Compound	Space group	Theory	Remark	Energy of mixing ΔE_mix (reference states: Mg7SiN6 and Mg7GeN6, both in space group Ibam) [meV/atom]
ordered Mg7Si0.5Ge0.5N6	No. 23	BLYP	doubtful: it includes the strain energy of another functional's geometry	2.365